First-principles data

Within r2SCAN meta-GGA, TaNb2Co8Al [R3m] (no spin) is found to have a density of states within about 0.4 eV of the Fermi level of 1.243 states/eV per atom.